Simulation summary

NH2NH adsorbed on Ir(111) precovered with 2.5 Me-amd per nm² (1.61 nm² cell, Me-amd: N,N'-dimethylacetamidinate) was studied in rev-vdW-DF2 (remark: this method missed its lab check on clean surfaces), where its ΔE_f [NH3(g)/H2(g) reference] equals 0.91 eV.